First-principles data

When CoAg in P-6m2 is calculated with LDA (remark: doubtful: it includes the strain energy of another functional's geometry), the energy of formation is 0.50 eV per atom. When hexagonal ordered Hf$_{0.375}$Zr$_{0.625}$N in P$\bar{6}$m2, No. 187 (P-6m2 order with 12% unlike pairs) is calculated with r²SCAN, the energy of formation is -1.95 eV per atom. We ran PW91 on tetragonal KLaSn$_2$Te$_6$ in P4/mmm, No. 123 and found that its energy of formation is -0.55 eV per atom. We ran LDA on Pd2NiSi6 in P-3m1 and found that its energy of formation is -0.33 eV per atom. When hexagonal MnSb in P6$_3$/mmc, No. 194 (started as P63/mmc) is calculated with SevenNet-l3i5 (machine-learned potential), the energy of formation is -0.04 eV per atom. When it is measured, the formation enthalpy is -27.2 kJ/mol (hexagonal, 298 K). We ran GGA-PBE on antiperovskite Fe$_3$ZnN and found that its energy of formation is -0.12 eV per atom. When rhombohedral SiZrO$_4$ in R$\bar{3}$m, No. 166 is calculated with GGA-PBE (remark: doubtful: it includes the strain energy of another functional's geometry), the energy of formation is -2.38 eV per atom. Experiment gives SiZrO4 (phase not stated) a formation enthalpy of -2034.7 kJ/mol (298 K). We ran r²SCAN on tetragonal TaWCu$_6$ in P4/mmm, No. 123 and found that its energy of formation is 0.35 eV per atom. We ran MS2 on trigonal Mg$_2$Zn$_4$S$_5$Se in P3m1, No. 156 (remark: doubtful: it includes the strain energy of another functional's geometry) and found that its energy of formation is -0.98 eV per atom. When orthorhombic Sc$_4$Ru$_2$InAl in Pmmm, No. 47 is calculated with PET-OMat-S (machine-learned potential), the energy of formation is -0.56 eV per atom. We ran GGA-PBE on trigonal LiNbO$_3$ and found that its energy of formation is -2.59 eV per atom. In the lab, it shows a formation enthalpy of -1365.2 kJ/mol (hexagonal, 298 K). When orthorhombic HfZrTi$_2$O$_8$ in C222, No. 21 is calculated with SevenNet-0+D3(BJ) (machine-learned potential), the energy of formation is -3.26 eV per atom. When trigonal ScCu$_2$GaO$_4$ in P312, No. 149 is calculated with GGA-PBE (remark: doubtful: it includes the strain energy of another functional's geometry), the energy of formation is -1.79 eV per atom. When Pt4B3 in C2/c is calculated with GGA-PBEsol, the energy of formation is -0.09 eV per atom. We ran GGA-PBE on hexagonal ordered Ta$_{0.5}$Nb$_{0.5}$C in P$\bar{6}$m2, No. 187 (P-6m2 order with 62% unlike pairs) and found that its energy of formation is -0.23 eV per atom. When orthorhombic SrPbTiSnO$_6$ in Pmmm, No. 47 is calculated with MACE-MPA-0 (machine-learned potential), the energy of formation is -2.39 eV per atom.